BiOBr, sheet
functional: HSE06@PBE
conduction band minimum below the vacuum level: 4.6 eV

bismuth(III) oxyiodide, 2D sheet
functional: rSCAN
conduction band minimum below the vacuum level: 4.8 eV